DFT results

| formula | theory | remark | result |
|---|---|---|---|
| aluminum on top of AlGaN2(0001) | r²SCAN with HSE06 band edges | this method failed its lab check | n-SBH 0.95 eV; p-SBH 3.23 eV |
| neodymium monosulfide (100) on potassium nickel trifluoride (100) | r²SCAN+rVV10 with HSE06 band edges | this method failed a lab check: a barrier's change between two metals on one substrate; 4f levels left out | n-SBH 1.54 eV; p-SBH 4.71 eV |
| pentatitanium trisilicide (10-10) on disilicon dinitride oxide (110) | r²SCAN+rVV10 with HSE06 band edges | this method failed a lab check: a barrier's change between two metals on one substrate | n-SBH 2.97 eV; p-SBH 3.68 eV |
| YPt3 on top of zinc oxide (10-10) | r²SCAN with HSE06 band edges | this method failed its lab check | n-SBH -0.19 eV; p-SBH 2.69 eV |
| Ru(0001) on PbF2(111) (fluorite structure) | r²SCAN+rVV10 with HSE06 band edges | - | n-SBH 2.43 eV |
| Sc5Si3 on top of SiGe(110) | r²SCAN with HSE06 band edges | - | n-SBH 0.59 eV; p-SBH 0.44 eV |
| iron on top of β-Ga2O3(100) | r²SCAN with HSE06 band edges | this method failed its lab check | n-SBH 0.05 eV; p-SBH 4.14 eV |
| ML MoSSe (S side down)/gold(111) interface | r²SCAN+rVV10 with HSE06 band edges | this method failed a lab check: a barrier's change between two contacts, against spectra | n-SBH 0.45 eV; p-SBH 1.497 eV |
| AuGa2 on Ge(111) | r²SCAN with HSE06 band edges | this method failed its lab check | n-SBH 0.65 eV; p-SBH 0.01 eV |
| TaNi3(010) on zinc telluride (110) | r²SCAN+rVV10 with HSE06 band edges | this method failed a lab check: a barrier's change between two metals on one substrate | n-SBH 0.91 eV; p-SBH 1.12 eV |
| Ir2Si on Si(001), with segregated Mg | r²SCAN with HSE06 band edges | this method failed its lab check | n-SBH 0.64 eV; p-SBH 0.48 eV |
| dysprosium on top of aluminum nitride (000-1) | r²SCAN with HSE06 band edges | this method failed its lab check; 4f levels left out | n-SBH 2.02 eV; p-SBH 3.59 eV |